Computed values

HfTaTi2Se8 (space group Cm), sheet, 1 layer by r2SCAN+D3(BJ) -> energy of formation -1.16 eV/atom
Ag2SiSeTe2 (space group Cmc21, #36) by DFT (PBEsol) -> energy of formation -0.07 eV/atom
Ti12FeCo3 (space group C2/m) by MACE-MPA-0 (machine-learned potential) -> energy of formation -0.20 eV/atom
InFeTa2O8 (space group Cm, #8) by DFT (PBEsol) -> energy of formation -2.28 eV/atom
NaAl2TaO6 (space group R-3) by SevenNet-0 (machine-learned potential) -> energy of formation -2.73 eV/atom
AlSiP3 (space group Pnma, #62) by MS0 (remark: doubtful: it includes the strain energy of another functional's geometry) -> energy of formation -0.39 eV/atom
YAuSi (space group P63mc, #186) by optB88-vdW (remark: doubtful: it relaxed to a cell whose proportions differ from the given one's by over 8%) -> energy of formation -0.83 eV/atom
ZrTiCoPd (space group P4mm) by DFT (PBEsol) -> energy of formation -0.50 eV/atom
W4Mo2C3 (space group Cm, #8) by hybrid DFT (HSE06) (remark: doubtful: it includes the strain energy of another functional's geometry) -> energy of formation -0.06 eV/atom
Zr4GaSi (space group I422, #97) by WC (remark: doubtful: it includes the strain energy of another functional's geometry) -> energy of formation -0.66 eV/atom
cesium auride oxide (space group P63/mmc, #194) by DFT (r2SCAN) -> energy of formation -0.86 eV/atom
strontium gallate (space group Fd-3m, #227) by MACE-MPA-0 (machine-learned potential) -> energy of formation -2.17 eV/atom
ordered Li2MgSnSe0.5S3.5 (space group P1, #1) by DFT (r2SCAN) -> energy of formation -1.22 eV/atom
In2GaSb3 (space group C2/m, #12) by PET-OMAD-S (machine-learned potential) -> energy of formation 0.01 eV/atom
BiIn3Sb2Te9 (space group Cm, #8), 2D sheet, number of layers: 1 by PET-OMat-S (machine-learned potential) (remark: doubtful: it includes the strain energy of another functional's geometry) -> energy of formation -0.20 eV/atom
Ti3C (space group Immm, #71) by MS0 (remark: doubtful: it includes the strain energy of another functional's geometry) -> energy of formation -0.44 eV/atom
FeCo3Pd2 (space group P3m1) by DFT (r2SCAN) -> energy of formation 0.04 eV/atom
PdGeS2Se (space group C2/m, #12) by r2SCAN+rVV10 -> energy of formation -0.44 eV/atom
Hf2Sn3S9Se (space group Cm), sheet, 1 layer by r2SCAN+D3(BJ) -> energy of formation -0.99 eV/atom
Mn2Rh3Ge (space group Cmmm) by PET-OMat-S (machine-learned potential) -> energy of formation -0.35 eV/atom
MgZn2Cd3SeSTe4 (space group Cm) by DFT (PBEsol) -> energy of formation -0.52 eV/atom
TaMo2WS8 (space group Imm2, #44) by rev-vdW-DF2 -> energy of formation -1.05 eV/atom
SrGa2Al (space group Pnma, #62) by r2SCAN+D3(BJ) -> energy of formation -0.49 eV/atom
ordered Hf1.25Zr0.75N (space group Cm, #8) by DFT (PBEsol) -> energy of formation -1.33 eV/atom